First-principles data

[r2SCAN molecular dynamics] rearranged form of amorphous InGaZnO4 with OH, recoil ejection of Ga(OH) from the surface, 16.61 eV of recoil energy imparted along the outward normal to the entire Ga(OH) moiety, attached via 3 Ga–O bonds with its Ga lying 2.48 Å beneath the topmost atom, 1.16 nm² simulation cell, 0 K, single run (remark: may be off, as the trajectory didn't conserve energy well; a learned potential made the glass): rise of the Ga(OH) (at 8.73 fs) = 0.520 Å, rise of the Ga(OH) (at 17.73 fs) = 1.03 Å, rise of the Ga(OH) (at 28.23 fs) = 1.56 Å, rise of the Ga(OH) (at 38.73 fs) = 2.03 Å, rise of the Ga(OH) (at 52.23 fs) = 2.55 Å, rise of the Ga(OH) (at 65.73 fs) = 3.01 Å